amorphous indium-gallium oxide (1:5 In:Ga), O atom (neighbours Ga at 1.88 Å (which has 5 O), Ga at 1.96 Å (5 O), In at 2.19 Å (6 O), In at 2.33 Å (6 O)), undefected host, quenched structure no. 4; r2SCAN (remark: not checked against measurements; a learned potential made the glass); initial-state O 1s binding-energy shift (relative to its element's mean in the defect-free film) 0.20 eV
amorphous indium gallium zinc oxide with an atomic ratio of In:Ga:Zn = 2:1:2, O atom (bonded to 3 In and 1 Zn; 3.45 Å from the defect) at an O vacancy (charge 0; the missing O was bonded to 2 In and 2 Ga; nearest metals In at 1.9 Å, Ga at 2.1 Å, Ga at 2.2 Å, In at 2.4 Å and Zn at 2.9 Å); r2SCAN (remark: not checked against measurements; a learned potential made the glass; it may ionize in a larger cell; with the core hole its sign may differ); initial-state O 1s binding-energy shift (relative to its element's mean in the defect-free film) -0.34 eV; initial-state O 1s binding-energy shift (relative to the same atom without the defect) -0.09 eV